Task: estimate the DFT-r2SCAN result for Ga₃GeTi₁₂ in Pmmm.
Answer: formation energy -0.4 eV per atom

Q: What does r²SCAN+rVV10 give for CrGeOS in Amm2?
A: The formation energy is -0.9 eV per atom.

Q: What does DFT-r2SCAN give for BGa₆Ta₁₀ in P-31m?
A: The formation energy is -0.4 eV per atom.

Task: estimate the DFT-r2SCAN result for Ca₂Ga₅Pd in Cmcm.
Answer: formation energy -0.6 eV per atom

Task: estimate the DFT-r2SCAN result for KO₁₂P₄Pr in C2/c.
Answer: formation energy -2.6 eV per atom

Task: estimate the DFT-r2SCAN result for MnNi₄Rh in C2/m.
Answer: formation energy -0.1 eV per atom

Q: What does DFT-r2SCAN give for Ga₂In₄Mg₃ in C2/c?
A: The formation energy is -0.1 eV per atom.

Q: What does DFT-r2SCAN give for SrGeN2 in Pbca?
A: The formation energy is -0.7 eV per atom.

Task: estimate the DFT-r2SCAN result for Rh₂Zn₅ in Pbam.
Answer: formation energy -0.4 eV per atom

Q: What does DFT-r2SCAN give for Ag₃F₇Mg₂ in I4/mmm?
A: The formation energy is -2.5 eV per atom.

Q: What does DFT-r2SCAN give for AgAu₂F₈Tl in I-4?
A: The formation energy is -1.4 eV per atom.

Q: What does DFT-r2SCAN give for BaCoN₃ in Cmcm?
A: The formation energy is -0.4 eV per atom.